Compound & Symmetry & System & Method & Remark & Result \\
\hline
cubic yttrium sesquioxide & Ia-3 & Ge_{Y}-Al_{Y} pair, charge 0, spin 1/2, on the Y site with 6 O at a mean 2.28 Å and the Y site with 6 O at a mean 2.28 Å, about C1 symmetry, nucleus: O with 1 Ge at 1.82 Å and 2 Y at 2.25 to 2.32 Å, 1.82 Å from the atom with the most spin & hybrid DFT (HSE06) & this charge is never the stable one & isotropic ¹⁷O hyperfine coupling a -44.7 MHz; axial ¹⁷O hyperfine coupling b (A∥ = a + 2b) -14.7 MHz; quadrupole coupling eQVzz/h of ¹⁷O -5.44 MHz; field-gradient asymmetry η 0.33; net spin on the atom (in its Voronoi cell) 0.088 electrons; net s spin on the atom (in its PAW sphere) 0.006 electrons \\
baddeleyite (zirconium(IV) oxide) & - & point defect Mn_{Zr}, charge +1, spin 2, about C1 symmetry, nucleus: O with 1 Mn at 2.05 Å and 2 Zr at 2.36 to 2.37 Å, 2.05 Å from the atom with the most spin & hybrid DFT (HSE06) & - & isotropic ¹⁷O hyperfine coupling a -12.6 MHz; axial ¹⁷O hyperfine coupling b (A∥ = a + 2b) -32.2 MHz; quadrupole coupling eQVzz/h of ¹⁷O -13.6 MHz; field-gradient asymmetry η 0.49; net spin on the atom (in its Voronoi cell) 0.867 electrons; net s spin on the atom (in its PAW sphere) 0.012 electrons \\
α-aluminum(III) oxide & - & point defect Pd_{Al}, charge 0, spin 1/2, about C1 symmetry, nucleus: O with 4 Al at 1.83 to 2.01 Å, 4.24 Å from the atom with the most spin & DD-PBE0 on HSE06 geometries & - & isotropic ¹⁷O hyperfine coupling a -4.33 MHz; axial ¹⁷O hyperfine coupling b (A∥ = a + 2b) -1.13 MHz; quadrupole coupling eQVzz/h of ¹⁷O 2.19 MHz; net spin on the atom (in its Voronoi cell) 0.006 electrons \\
HfZrO4 & Pc & N on O's site next to Ta on Hf's site, polar orthorhombic phase, Hf and Zr in alternate (001) planes, charge -1, spin 1/2, on the O site with 2 Hf and 2 Zr at a mean 2.19 Å, about C1 symmetry, nucleus: O with 1 Ta at 2.07 Å, 1 Zr at 2.13 Å and 1 Hf at 2.15 Å, 2.07 Å from the atom with the most spin & PBEsol on HSE06 geometries & - & isotropic ¹⁷O hyperfine coupling a 3.38 MHz; axial ¹⁷O hyperfine coupling b (A∥ = a + 2b) -2.03 MHz; quadrupole coupling eQVzz/h of ¹⁷O 2.06 MHz; net spin on the atom (in its Voronoi cell) 0.028 electrons \\
α-quartz silicon(IV) oxide & P3221 & Cu_{i}-Sn_{Si} pair, charge 0, spin 1/2, about C1 symmetry, nucleus: O with 1 Si at 1.59 Å and 1 Sn at 1.97 Å, 1.97 Å from the atom with the most spin & DD-PBE0 on HSE06 geometries & this charge is never the stable one & isotropic ¹⁷O hyperfine coupling a -119 MHz; axial ¹⁷O hyperfine coupling b (A∥ = a + 2b) -23.4 MHz; quadrupole coupling eQVzz/h of ¹⁷O -4.38 MHz; net spin on the atom (in its Voronoi cell) 0.140 electrons \\
rutile tin(IV) oxide & P42/mnm & point defect Cr_{Sn}, charge 0, spin 1, about D2h symmetry, nucleus: O with 3 Sn at 2.05 to 2.07 Å, 3.8 Å from the atom with the most spin, mean of 4 alike & r²SCAN on HSE06 geometries & in a test radical the isotropic part was over 25% off the all-electron value & isotropic ¹⁷O hyperfine coupling a -2.78 MHz; axial ¹⁷O hyperfine coupling b (A∥ = a + 2b) -0.37 MHz \\
baddeleyite-type hafnium(IV) oxide & - & Cu_{i}-S_{O} pair, charge +2, spin 1/2, on the O site with 3 Hf at a mean 2.08 Å, about C1 symmetry, nucleus: O with 3 Hf at 2.08 to 2.10 Å, 4.67 Å from the atom with the most spin & hybrid DFT (HSE06) & - & isotropic ¹⁷O hyperfine coupling a -5.28 MHz; axial ¹⁷O hyperfine coupling b (A∥ = a + 2b) -2.17 MHz; quadrupole coupling eQVzz/h of ¹⁷O -1.25 MHz; field-gradient asymmetry η 0.66; net spin on the atom (in its Voronoi cell) 0.013 electrons; net s spin on the atom (in its PAW sphere) 0.001 electrons \\
rutile germanium(IV) oxide & P42/mnm & Si_{Ge}-As_{Ge} pair, charge 0, spin 1/2, about C2v symmetry, nucleus: O with 1 Si at 1.78 Å, 1 Ge at 1.93 Å and 1 As at 1.95 Å, 1.95 Å from the atom with the most spin, mean of 2 alike & r²SCAN on HSE06 geometries & this charge is never the stable one; in a test radical the isotropic part was over 25% off the all-electron value & isotropic ¹⁷O hyperfine coupling a -88.5 MHz; axial ¹⁷O hyperfine coupling b (A∥ = a + 2b) -16.0 MHz \\
cubic diamond (carbon) & - & O_{C}-Al_{C} pair, charge -2, spin 1/2, about C1 symmetry, nucleus: O with 1 C at 1.29 Å and 1 Al at 1.64 Å, part of the defect, 1.88 Å from the atom with the most spin & DD-PBE0 on HSE06 geometries & - & isotropic ¹⁷O hyperfine coupling a -209 MHz; axial ¹⁷O hyperfine coupling b (A∥ = a + 2b) -15.7 MHz; quadrupole coupling eQVzz/h of ¹⁷O -9.79 MHz; net spin on the atom (in its Voronoi cell) 0.116 electrons \\
β-Ga2O3 & C2/m & Fe on Ga's site next to interstitial Li, charge +1, spin 5/2, on the Ga site with 6 O at a mean 2.00 Å, about C1 symmetry, nucleus: O with 2 Ga at 1.83 to 1.96 Å and 1 Fe at 1.94 Å, 1.94 Å from the atom with the most spin & hybrid DFT (HSE06) & - & isotropic ¹⁷O hyperfine coupling a -13.7 MHz; axial ¹⁷O hyperfine coupling b (A∥ = a + 2b) -2.59 MHz; quadrupole coupling eQVzz/h of ¹⁷O 4.41 MHz; field-gradient asymmetry η 0.64; net spin on the atom (in its Voronoi cell) 0.147 electrons; net s spin on the atom (in its PAW sphere) 0.008 electrons \\
hafnon (hafnium(IV) silicate) & - & V_{O}-B_{Si} pair, charge 0, spin 1/2, about Cs symmetry, nucleus: O with 1 Si at 1.63 Å and 2 Hf at 2.10 to 2.26 Å, 2.1 Å from the atom with the most spin & PBEsol on HSE06 geometries & - & isotropic ¹⁷O hyperfine coupling a -27.6 MHz; axial ¹⁷O hyperfine coupling b (A∥ = a + 2b) -1.35 MHz; quadrupole coupling eQVzz/h of ¹⁷O -2.72 MHz; net spin on the atom (in its Voronoi cell) 0.013 electrons \\
B4 zinc monoxide & - & Sn_{Zn}-Mg_{Zn} pair, charge +1, spin 1/2, about Cs symmetry, nucleus: O with 1 Sn at 2.02 Å and 3 Zn at 2.04 to 2.05 Å, 2.02 Å from the atom with the most spin, mean of 2 alike & hybrid DFT (HSE06) & probably depends on the cell's size & isotropic ¹⁷O hyperfine coupling a -140 MHz; axial ¹⁷O hyperfine coupling b (A∥ = a + 2b) -10.6 MHz; quadrupole coupling eQVzz/h of ¹⁷O -2.64 MHz; field-gradient asymmetry η 0.13; net spin on the atom (in its Voronoi cell) 0.081 electrons; net s spin on the atom (in its PAW sphere) 0.015 electrons \\